Computed values

| Compound | Space group | System | Theory | Remark | Result |
|---|---|---|---|---|---|
| tetragonal intermetallic Pt2Ni3Al5(110) slab | P4/mmm | d_slab = 8.3 Å | PBEsol+DMFT | - | largest lasting moment of a d shell in the paramagnet 0.062 μB; largest instantaneous moment of a d shell 0.948 μB; mass enhancement of the quasiparticles 1.137 |
| BaMnRuP2 | I-4m2 | (100) surface, 3.9 Å film | PBEsol+DMFT | - | largest lasting moment of a d shell in the paramagnet 3.342 μB; largest instantaneous moment of a d shell 3.525 μB |
| BaMnRhP2 | I-4m2 | - | PBEsol+DMFT | - | largest lasting moment of a d shell in the paramagnet 0.639 μB; largest instantaneous moment of a d shell 2.089 μB |
| rhombohedral gadolinium nickelate (GdNiO3) | R-3c | - | PBEsol+DMFT | - | largest lasting moment of a d shell in the paramagnet 0.580 μB; largest instantaneous moment of a d shell 1.351 μB |
| trigonal tantalum niobium boride Ta2NbB6 | P-31m | - | PBEsol+DMFT | - | largest lasting moment of a d shell in the paramagnet 0.103 μB; largest instantaneous moment of a d shell 1.677 μB |
| monoclinic CrLiGe2O6(001) slab | C2/c | d_slab = 10.2 Å | PBEsol+DMFT | - | largest lasting moment of a d shell in the paramagnet 2.926 μB; largest instantaneous moment of a d shell 3.051 μB |
| Mo2V2S5Te3 | P3m1 | - | PBEsol+DMFT | - | largest lasting moment of a d shell in the paramagnet 0.619 μB; largest instantaneous moment of a d shell 1.908 μB |
| TlNi3O6 | C2/m | (010) surface, 16.9 Å film | PBEsol+DMFT | - | largest lasting moment of a d shell in the paramagnet 1.124 μB; largest instantaneous moment of a d shell 1.462 μB |
| CsCl-type rhodium aluminide | - | - | PBEsol+DMFT | - | largest lasting moment of a d shell in the paramagnet 0.043 μB; largest instantaneous moment of a d shell 1.119 μB; mass enhancement of the quasiparticles 1.071 |
| monoclinic CrNb5CN5 | Pm | point defect Ti_Nb (site 2 of 5), 1 out of 10 | PBEsol+DMFT | not the ground state | largest lasting moment of a d shell in the paramagnet 2.987 μB; largest instantaneous moment of a d shell 3.251 μB |
| tetragonal barium vanadium nickel phosphide BaVNiP2 | I-4m2 | - | PBEsol+DMFT | - | largest lasting moment of a d shell in the paramagnet 0.803 μB; largest instantaneous moment of a d shell 2.011 μB; mass enhancement of the quasiparticles 1.757 |
| tetragonal dinickel boride (Ni2B) | I4/mcm | - | PBEsol+DMFT | - | largest lasting moment of a d shell in the paramagnet 0.073 μB; largest instantaneous moment of a d shell 1.040 μB |
| TiVMo2N4 | P3m1 | - | PBEsol+DMFT | - | largest lasting moment of a d shell in the paramagnet 0.484 μB; largest instantaneous moment of a d shell 1.823 μB; mass enhancement of the quasiparticles 1.346 |
| Zr3VIn2C2 | P3m1 | - | PBEsol+DMFT | - | largest lasting moment of a d shell in the paramagnet 0.388 μB; largest instantaneous moment of a d shell 1.885 μB |
| L12 Ni3Pt | - | - | PBEsol+DMFT | - | largest lasting moment of a d shell in the paramagnet 0.306 μB; largest instantaneous moment of a d shell 1.053 μB; mass enhancement of the quasiparticles 1.944 |
| rhombohedral iridium nickel boride Ir3NiB3 | R-3 | - | PBEsol+DMFT | - | largest lasting moment of a d shell in the paramagnet 0.062 μB; largest instantaneous moment of a d shell 1.047 μB |
| orthorhombic dititanium carbide (Ti2C) | Pnma | (100) surface, d_slab = 5.0 Å | PBEsol+DMFT | - | largest lasting moment of a d shell in the paramagnet 0.207 μB; largest instantaneous moment of a d shell 1.608 μB |
| monoclinic Mn4PAs3 | Pm | point defect Fe_Mn (site 2 of 4), 1 out of 16 | PBEsol+DMFT | - | largest lasting moment of a d shell in the paramagnet 1.550 μB; largest instantaneous moment of a d shell 2.366 μB |
| Fe4CoAl | P4/mmm | - | PBEsol+DMFT | - | largest lasting moment of a d shell in the paramagnet 2.319 μB; largest instantaneous moment of a d shell 2.630 μB |
| tetragonal hafnium zirconium niobium nitride Hf2ZrNbN4(100) slab | I-4m2 | d_slab = 4.5 Å | PBEsol+DMFT | - | largest lasting moment of a d shell in the paramagnet 0.177 μB; largest instantaneous moment of a d shell 1.595 μB; mass enhancement of the quasiparticles 1.053 |
| orthorhombic TiZr2SiO8 | Cmm2 | point defect Sb_Ti, 1 out of 4 | PBEsol+DMFT | - | largest lasting moment of a d shell in the paramagnet 0.875 μB; largest instantaneous moment of a d shell 1.351 μB |
| L12-ordered Pt3Cr(111) slab | - | d_slab = 4.5 Å | PBEsol+DMFT | - | largest lasting moment of a d shell in the paramagnet 3.843 μB; largest instantaneous moment of a d shell 4.017 μB |
| MnAl | P4/mmm | - | PBEsol+DMFT | - | largest lasting moment of a d shell in the paramagnet 2.258 μB; largest instantaneous moment of a d shell 2.755 μB |
| MnGaGe | P4/nmm | Co substituting for Ge, 1 in 8 | PBEsol+DMFT | - | largest lasting moment of a d shell in the paramagnet 2.088 μB; largest instantaneous moment of a d shell 2.678 μB |